Calculated properties

Task: estimate the PBEsol result for the (11-20) AlN surface (film thickness 9.4 Å).
Answer: EA 2.89 eV
As measured, AlN (wurtzite, P63mc) has an electron affinity of 1.9 eV (298 K).

Q: What does r²SCAN give for the neutral point defect V_Te (site 5 of 5) in a sheet of Bi3SbSeTe5 (20-atom host supercell) (remark: doubtful)?
A: The E_vac − E_VBM is 5.12 eV.

Q: What does PBE+D3(BJ) give for the (11-20) ordered Ga0.5Al0.5Sb surface [R3m, No. 160] (film thickness 4.4 Å)?
A: The surface formation energy is 0.60 J m⁻².

Q: What does PET-OMat-S (machine-learned potential) give for Zr2HfCN2 [P3m1, No. 156]?
A: The formation energy is -1.57 eV per atom.

Task: estimate the PBEsol result for MgSiO3 [C2/m].
Answer: harmonic average of the effective mass of holes over crystal directions 2.485 m0 and Γ-point frequency of the computational cell's topmost phonon branch 1026 cm⁻¹

Q: What does LDA give for the (10-10) wurtzite CdTe surface [P6_3mc, No. 186] (film thickness 11.9 Å)?
A: The EA is 4.27 eV.
As measured, CdTe (zinc blende, F-43m) has an electron affinity of 4.28 eV (300 K).

Q: What does r²SCAN+rVV10 give for a neutral Ge-on-Se antisite (site 7 of 7) in GeBi3SbSe7 [P3m1] (36-atom cell)?
A: The mean outward displacement of first-shell atoms from the defect site is -0.120 Å and the largest displacement of a host atom is 0.151 Å.

Q: What does LDA give for AgYMg [P31m, No. 157]?
A: The N(E) within ~0.4 eV of E_F is 0.869 states/eV per atom.

Q: What does SevenNet-0 (machine-learned potential) give for ReHgO3 [Pm-3m, No. 221]?
A: The volume per atom is 12.4 A^3/atom.

Task: estimate the r²SCAN result for the (0001) surface of C40 NbSi2 [P6422] (8.8 Å film).
Answer: N(E) within ~0.2 eV of E_F 0.709 states/eV per atom

Q: What does PBEsol give for AuLaGe [P6_3mc, No. 186]?
A: The N(E) within ~0.4 eV of E_F is 0.279 states/eV per atom.

Task: estimate the PBE result for ordered Ga0.2Al0.8As [Imm2, No. 44] (remark: doubtful: it includes the strain energy of another functional's geometry).
Answer: formation energy -0.47 eV per atom

Q: What does PBE give for GaBP2 [Pmc2_1, No. 26]?
A: The volume per atom is 15.8 A^3/atom.

Task: estimate the vdW-DF-cx result for a sheet of SnO [Pbcm] (2 layers).
Answer: E_vac − E_VBM 4.86 eV
Measurements on SnO (P4/nmm) find an ionisation energy of 4.65 eV (film, p-type, measured in air, photoelectron spectroscopy in air).

Task: estimate the PBEsol result for ordered YSc0.5AlIn0.5N3 [C2/m, No. 12].
Answer: harmonic average of the effective mass of holes over crystal directions 0.365 m0 and energy of mixing ΔE_mix (reference states: Y2Sc3InN6 and Y2Al3InN6, both in space group C2/m) 49.76 meV/atom

Task: estimate the PBEsol result for FeKCl3 [Pnma, No. 62].
Answer: net spin moment 0.80 μB/atom

Q: What does PBE give for a nanosheet of WS2?
A: The EA is 3.57 eV.

Q: What does PET-OMat-S (machine-learned potential) give for the (10-10) ordered CsMg0.5Cd0.5Br3 surface [P-3m1, No. 164] (film thickness 6.6 Å)?
A: The surface formation energy is 0.06 J m⁻².

Task: estimate the LDA result for AuGa [Pnma] (remark: doubtful: it includes the strain energy of another functional's geometry).
Answer: formation energy -0.26 eV per atom

Task: estimate the r²SCAN+rVV10 result for the (101) ThCr2Si2-type Rh2BaAs2 surface (film thickness 7.7 Å).
Answer: N(E) within ~0.2 eV of E_F 0.247 states/eV per atom

Q: What does PBE give for the (111) In surface [Im-3m, No. 229] (film thickness 5.5 Å) (remark: doubtful)?
A: The N(E) within ~0.2 eV of E_F is 0.580 states/eV per atom.

Task: estimate the HSE06 result for the (11-20) surface of Sn3SSeTe [P3m1] (4.2 Å film).
Answer: computed minimum direct band gap 1.877 eV

Q: What does r²SCAN+D3(BJ) give for a nanosheet of YSbI6 [R3, No. 146] (1-layer)?
A: The E_vac − E_VBM is 6.49 eV.

Q: What does WC give for a (111) slab of SrH2 (film thickness ~10 Å)?
A: The E_vac − E_VBM is 3.95 eV.

Q: What does PBEsol give for the (100) surface of GeSc2SeTe3 [Imm2] (5.7 Å film)?
A: The EA is 4.23 eV.

Q: What does LDA give for the (11-20) surface of NaBiS2 [R-3m] (4.0 Å film)?
A: The E_vac − E_VBM is 4.93 eV.

Task: estimate the LDA result for the (110) surface of B2 CoFe [Pm-3m] (5.9 Å film) (remark: doubtful: it includes the strain energy of another functional's geometry).
Answer: surface formation energy 3.09 J m⁻²

Task: estimate the rev-vdW-DF2 result for the (001) B11 AgZr surface [P4/nmm, No. 129] (film thickness 13.1 Å).
Answer: workfunction 4.21 eV

Q: What does HSEsol give for the (11-20) ordered Cd0.5Hg0.5Se0.5Te0.5 surface [P3m1, No. 156] (film thickness 6.8 Å)?
A: The computed minimum direct band gap is 2.015 eV.

Task: estimate the r²SCAN result for the point defect Fe_W (site 1 of 2) in W2Zr2C3 [R3m, No. 160] (1 of 8 replaced) (remark: doubtful: it includes the strain energy of another functional's geometry).
Answer: substitutional energy 1.08 eV

Q: What does r²SCAN give for the neutral point defect Mg_In (next to 8 In, 3 La and 1 Mg) in In9MgLa2 [P-3m1, No. 164] (36-atom host supercell)?
A: The mean outward displacement of first-shell atoms from the defect site is -0.024 Å and the largest displacement of a host atom is 0.103 Å.

Task: estimate the PBEsol result for the point defect S_Br in matlockite-type PbFBr (1 of 8 replaced).
Answer: computed widest DOS gap near the Fermi level E_F 2.003 eV and computed HOMO-LUMO gap 0.226 eV